DFT results

r²SCAN+U predicts that CoV5(PO4)6 in P1 has an average Co Bader charge of 1.52 e, an average V Bader charge of 2.09 e, an average P Bader charge of 3.90 e and an average O Bader charge of -1.47 e. DFT-r2SCAN gives Au4Ca3 in R-3 a CIELAB lightness L* of 80, a color coordinate a* of 1, a CIE 1976 b* coordinate of 0.00 and a chroma (C*ab) of 1. DFT-r2SCAN gives AgAuBaCa in Amm2 a real part of the dielectric function at 633 nm of -5.3 and an imaginary part of the dielectric function at 633 nm of 9.0. r²SCAN+rVV10 predicts that C3H10Cl2N2 in P2_1/c has a distance between the nearest hydrogen and nitrogen atoms of 1.03 Å, a distance between the nearest carbon and hydrogen atoms of 1.09 Å, a nearest-neighbour N–N distance of 1.45 Å, a distance between the nearest carbon and chlorine atoms of 1.77 Å and a distance between the nearest hydrogen and chlorine atoms of 2.18 Å. r²SCAN+rVV10 predicts that C38H38O2 in P-1 has a C 2p PDOS per atom integrated over occupied states of 2.8, a normalized first moment of the occupied C 2p projected density of states about the VBM of -5.61 eV, a H 1s PDOS per atom integrated over occupied states of 0.7, a normalized first moment of the occupied H 1s projected density of states about the VBM of -6.24 eV, an O 2p PDOS per atom integrated over occupied states of 4.2 and a normalized first moment of the occupied O 2p projected density of states about the VBM of -5.65 eV. r²SCAN shifted to the HSE06 gap predicts that CaCu4O24Re3Sr8 in Pm-3m has a n∞ of 2.50, an electronic part of the relative permittivity (εel) of 6.27, a refractive index at a wavelength of 589 nm of 3.51, a direct absorption edge (α = 1 μm⁻¹) of 2.11 eV, a calculated absorption threshold measured from the band-gap energy of 0.00 eV and a direct absorption edge (α = 10 μm⁻¹) of 2.15 eV. r²SCAN+rVV10 gives BiInS3 in P2_1/m a bulk modulus K of 41 GPa. DFT-r2SCAN gives Ge5La2Rh3 in Ibam a Fermi-level DOS projected onto La 5d orbitals (per eV per La atom) of 0.48, a Fermi-level DOS projected onto La 4f orbitals (per eV per La atom) of 0.077, a Fermi-level DOS projected onto Rh 4d orbitals (per eV per Rh atom) of 0.51, a Fermi-level DOS projected onto Ge 4s orbitals (per eV per Ge atom) of 0.035 and a Fermi-level DOS projected onto Ge 4p orbitals (per eV per Ge atom) of 0.29. DFT-r2SCAN gives AgF6Sb in P-31c an Ag 4d PDOS per atom integrated over occupied states of 9.9, a normalized first moment of the occupied Ag 4d projected density of states about the VBM of -0.46 eV, a Sb 5s PDOS per atom integrated over occupied states of 0.6, a normalized first moment of the occupied Sb 5s projected density of states about the VBM of -9.49 eV, a Sb 5p PDOS per atom integrated over occupied states of 0.8 and a normalized first moment of the occupied Sb 5p projected density of states about the VBM of -6.36 eV. DFT-r2SCAN predicts that Li2O6PdTe in R3 has a Pd 4d PDOS per atom integrated over occupied states of 7.9, a normalized first moment of the occupied Pd 4d projected density of states about the VBM of -3.43 eV, a Te 5s PDOS per atom integrated over occupied states of 0.7, a normalized first moment of the occupied Te 5s projected density of states about the VBM of -9.36 eV, a Te 5p PDOS per atom integrated over occupied states of 1.2 and a normalized first moment of the occupied Te 5p projected density of states about the VBM of -5.37 eV. r²SCAN+rVV10 predicts that Se5Sr4Y in I4/m has an Y 4d PDOS per atom integrated over occupied states of 2.0, a Se 4p PDOS per atom integrated over occupied states of 5.2 and a band center ε_4p − EF of occupied Se states of -4.31 eV. DFT-r2SCAN gives Sn2Y3Zn9 in Immm an avg. Bader vol. (Y) of 16.5 Å³, an avg. Bader vol. (Zn) of 18.2 Å³ and an avg. Bader vol. (Sn) of 25.8 Å³.